[DFT (r2SCAN)] magnesium atom replacing aluminum at the Σ3 [1-10](112) symmetric tilt grain boundary in NiAl of CsCl type, substituting on the most open Al site, one solute atom per 0.80 nm² (remark: not checked against measurements): segregation energy relative to a substitutional site in bulk NiAl (negative = favorable segregation) = -0.08 eV
[optB88-vdW on rev-vdW-DF2 geometries] clean monoclinic HfO2(001), ordered monolayer of the alcohol C4H10O (R-OH → RO* + H*, R = butyl, H* on a surface anion), 3.79 molecules per nm², 1 per cell (remark: this kind of calculation missed its lab check; such changes were mostly too negative): WF shift vs. uncoated substrate (flat-band vacuum-level step) = -1.48 eV
[ωB97X-D3(BJ)] gaseous MgH(tBu)⁻, doublet, anion of: (tert-butyl)hydridomagnesium: energy of zero-point vibrations = 3.350 eV
[a mean-field microkinetic model on RPBE//rev-vdW-DF2 (worse than guessing on published processes)] thermal ALD of RuSi on Ru/Si-terminated CsCl-type RuSi(110) from Ru(C6H6)(chd), then SiH3CH3, doses: 10 Pa for 2 s then 100 Pa for 10 s, with 5 s purges, chd: 1,3-cyclohexadiene (remark: this model missed its lab check; growth from the precursor alone may be false; the model has no sink for the precursor's carbon, so any that stays limits growth; no growth of RuSi, with solid C favoured; that may be false, as this functional puts deposition too far uphill): net growth per cycle (GPC) of Ru at 100 °C = 0.00 atoms/nm², net growth per cycle (GPC) of Si at 100 °C = 0.00 atoms/nm², net growth per cycle (GPC) of Ru at 300 °C = 0.00 atoms/nm², net growth per cycle (GPC) of Si at 300 °C = 0.00 atoms/nm², net growth per cycle (GPC) of Ru at 400 °C = 0.00 atoms/nm², net growth per cycle (GPC) of Si at 400 °C = 0.00 atoms/nm²
[DFT (r2SCAN)] beta-Ga2O3 in C2/m, W on Ga's site, charge +3, on the Ga site with 6 O at 1.94 to 2.07 Å (remark: such values missed their lab check, which had only other elements): average initial-state Ga 2p core-level shift (CLS, binding-energy scale) from pristine bulk for 2 atoms in the shell 3.2 Å from the defect center, lower in value of the shell's 2 environments = 1.27 eV, Ga 2p BE(defective) − BE(pristine), initial state only, 2-atom mean for the higher-valued of 2 kinds of site at 3.2 Å from the defect centre = 1.46 eV, initial-state Ga 2p core-level shift (CLS, binding-energy scale) from the perfect lattice for one atom in the shell 3.4 Å from the defect center, ranked 3rd of the shell's 3 site classes by decreasing value = 1.05 eV, initial-state Ga 2p core-level binding energy shift relative to the pristine crystal for an atom 3.4 Å from the defect center (2nd highest value among 3 inequivalent site types at that distance) = 1.27 eV, average Ga 2p BE shift vs. the defect-free crystal in the initial-state approximation (2 atoms 3.4 Å from the defect centre, highest-valued of 3 groups at this distance) = 1.35 eV
[rev-vdW-DF2] one Cr atom on free-standing monolayer 1H-TaS2 with O in place of one S of the upper face, where it lands from above: Bader partial charge of chromium = 0.96 e, shortest chromium–oxygen distance = 1.89 Å, shortest chromium–sulfur distance = 2.22 Å, shortest chromium–tantalum distance = 2.72 Å
[hybrid DFT (HSE06)] quartz (O2Si) in P3221, No. 154, complex formed by arsenic substituting for silicon and aluminum substituting for silicon, charge -1, spin 1/2, about C1 symmetry, nucleus: O with 1 Si at 1.61 Å and 1 As at 1.84 Å, 1.84 Å from the atom with the most spin (remark: this charge is never the stable one): ¹⁷O isotropic hyperfine coupling constant = -135 MHz, anisotropic ¹⁷O hyperfine coupling constant b (A∥ = a + 2b) = -36.8 MHz, CQ(¹⁷O) = -5.78 MHz, EFG asymmetry (Vxx − Vyy)/Vzz = 0.66, Voronoi spin population of the atom = 0.215 electrons, integrated s spin density inside the atomic PAW sphere = 0.016 electrons
[HSE06 on r2SCAN+rVV10 geometries] layered hexagonal (held flat) GaN with Sc on 50% of the cation sites, clamped to the wurtzite phase's (0001) plane at +3% biaxial strain, one quasi-random Ga24Sc24N48 cell (remark: this method missed its lab check): computed band gap Eg (counting any defect levels) = 2.5 eV
[r2SCAN-D4//PBE0-D3(BJ)] the gas-phase reaction TeMePh → TeMe + Ph (remark: not checked against measurements; spin-orbit coupling is treated only roughly): bond dissociation enthalpy, ΔH_298 = 243.8 kJ/mol
[DFT (r2SCAN)] amorphous In-Zn mixed oxide with a molar In-to-Zn ratio of 5:1, O atom (bonded to 3 In and 1 Zn; 3.09 Å from the defect) at an O vacancy holding two H (charge +2; as one H on metal and a hydroxyl; the missing O was bonded to 4 In and 1 Zn; nearest metals Zn at 2.0 Å, In at 2.3 Å, In at 2.6 Å, In at 2.7 Å and In at 2.8 Å) (remark: not checked against measurements; a learned potential made the glass; without the cell's charged background, about 0.2 eV higher per unit of positive charge; with the core hole its sign may differ): initial-state O 1s core-level shift (CLS) from the mean O binding energy in the defect-free film = 0.14 eV, ΔEB(O 1s, initial state) with respect to the same site in the defect-free cell = 0.20 eV
[rev-vdW-DF2 on r2SCAN+rVV10 geometries] one W atom on suspended single-layer 1T-TiS2 with a closest-spaced pair of V_S, one per face (remark: the same calculation in r2SCAN+rVV10 missed its lab check; the empty opening is metastable; a lower state that displaces an atom of the sheet isn't counted): maximum binding energy over all sites, relative to the free atom (positive = bound) = 6.38 eV, energy of the most strongly bound site measured from the adatom state on the pristine sheet = -0.25 eV
[ωB97X-D3(BJ)] gaseous ZrF4(NHMe2), name: (dimethylamine)tetrafluorozirconium: distance from central Zr to ligand F = 1.925 Å, interatomic distance d(Zr-N) = 2.421 Å, smallest ∠(F–Zr–F) = 100 deg, θ_max(F–Zr–F) = 118 deg, smallest fluorine–zirconium–nitrogen angle = 80 deg, largest F–Zr–N bond angle = 180 deg